Computed values

Calculations on Mo5 V1 [Cmmm] with DFT (PBEsol) yield a lowest Γ-point phonon frequency excluding acoustic modes (imaginary reported as negative) of 175.6 cm^-1.
With DFT (r2SCAN), we obtain for Mo1 Sn1 W6 [Pm3̄] (on the lattice of Nb6MoSn) a mean nearest-neighbour (NN) spacing of 2.666 angstrom and a mean W-site bond distance (CN = 14) of 3.052 angstrom.
With hybrid DFT (HSE06), we obtain for Ir1 Ni1 [Pmmn] a heat of formation of 0.1 eV per atom.
Calculations on Ag1 S6 Sb3 [C2/m] with HISS yield a computed band-gap energy of 0.9 eV.
With DFT (r2SCAN), we obtain for As1 Cu1 Na5 Sb1 [R3m] a directional harmonic mean hole mass ⟨1/m_h*⟩⁻¹ of 0.517 m_e.
Calculations on Al1 B1 Te4 Zn1 [I4̄] with DFT-LDA (remark: without LO-TO splitting) yield a highest optical phonon frequency at Γ of 522 cm^-1.
Calculations on Al4 As4 B1 Sb1 [I4̄m2] (+4.5% shear strain between [100] and [001]) with DFT (r2SCAN) yield a strain energy per atom of 7.667 meV atom⁻¹ and a shearing stress (τ) of 2.459 GPa.
With DFT (r2SCAN), we obtain for Mg7 Se2 Te5 [R3m] a volume per atom of 32 Å^3/atom.
With HSE06+D3(BJ), we obtain for Ge1 S6 Ti1 Zr1 [P3m1] (remark: without LO-TO splitting) a highest optical phonon frequency at Γ of 416 cm^-1.
Calculations on Cr1 N1 Zr1 [P4/nmm] with DFT (r2SCAN) yield a density of states within about 0.2 eV of the Fermi energy of 0.536 states/eV per atom.
With MACE-MPA-0 (machine-learned potential), we obtain for Ba1 Ru2 Sn1 [R3̄m] (remark: without LO-TO splitting) a highest optical phonon frequency at Γ of 236 cm^-1.
With hybrid DFT (HSE06), we obtain for As1 O4 Ta1 [Cm] a mean As-site bond distance (CN = 4) of 1.946 angstrom.